Computed values

Crystal & Space group & Case & Functional & Remark & Result \\
\hline
4H-carborundum & P6$_{3}$mc & substitutional Mg impurity at the Si site neighboring antisite Si on the C sublattice, on the quasi-cubic site of C and the quasi-cubic site of Si, net spin 1 μB at charge +3 and 2 μB at charge +2 & r2SCAN & it has rearranged away from the named sites; one charge is never the lowest (negative U) & generalised configuration coordinate offset ΔQ between the +3 and +2 charge states 4.30 amu^½ Å; largest shift in atomic position between the relaxed +3 and +2 charge states 0.75 Å \\
Si2N2O & Cmc21 & Ni on Si's site, net spin 3 μB at charge -1 and 2 μB at charge -2 & DD-r²SCAN & - & generalised configuration coordinate offset ΔQ between the -1 and -2 charge states 1.75 amu^½ Å; largest shift in atomic position between the relaxed -1 and -2 charge states 0.27 Å \\
V_N near the interfaces of SiO$_{2}$ on polar-terminated Al$_{0.25}$Ga$_{0.75}$N & - & 0.7 Å into the Al0.25Ga0.75N from interface 2, the N face, (000-1), of Al0.25Ga0.75N against SiO2, at a site bonded to 1 Al + 2 Ga + 1 Si & HSE06 & one site in one model; the defect moves or rebonds away from this site; includes a wider rearrangement of the stack; this method missed its lab check; includes rebonding & mass-weighted structural difference between the equilibrium geometries in charge states +3 and +1 12.4 amu^½ Å \\
rutile TiO2 & P42/mnm & Au on Ti's site, net spin 0 μB at charge -1 and 1 μB at charge -2 & r2SCAN & depends on the cell's size; a lower state was found & generalised configuration coordinate offset ΔQ between the -1 and -2 charge states 1.45 amu^½ Å; largest shift in atomic position between the relaxed -1 and -2 charge states 0.13 Å \\
O interstitial near the HfO$_{2}$–Ge(001) interface & - & 1.1 Å into the Ge from interface 1, the upper (001) face of Ge against HfO2, bonded to 2 Ge at charge +2, bonded to 1 Ge + 1 Hf at charge -2 & HSE06 & one site in one model; a metastable level; includes a wider rearrangement of the stack; not converged with the cell's size; this method missed its lab check; includes rebonding & mass-weighted structural difference between the equilibrium geometries in charge states +1 and 0 15.1 amu^½ Å \\
C & Fd-3m & Sn on C's site next to a vacancy of C, net spin 1 μB at charge +1 and 2 μB at charge 0 & HSE06 & - & generalised configuration coordinate offset ΔQ between the +1 and 0 charge states 0.17 amu^½ Å; largest shift in atomic position between the relaxed +1 and 0 charge states 0.01 Å \\
β-trisilicon tetranitride & - & substitutional B impurity at the Si site neighboring a substitutional C impurity at the N site, N site type: 3 × Si at mean 1.73 Å, spin polarization 0 μB at q = +2 and 1 μB at q = +1 & HSE06 & - & generalised configuration coordinate offset ΔQ between the +2 and +1 charge states 3.79 amu^½ Å; largest shift in atomic position between the relaxed +2 and +1 charge states 0.56 Å \\
interstitial-type H defect near the boundary of non-crystalline Al$_{2}$O$_{3}$ on non-crystalline Si$_{3}$N$_{4}$ & - & amorphous Si$_{3}$N$_{4}$ layer, 3.8 Å away from interface 2, bonded to 1 nitrogen when the charge is +1 and to 1 silicon when it is -1 & HSE06 & one site in one model; not converged with the cell's size; its depth differs with its charge; this method missed its lab check; includes rebonding & mass-weighted structural difference between the equilibrium geometries in charge states +1 and -1 9.0 amu^½ Å \\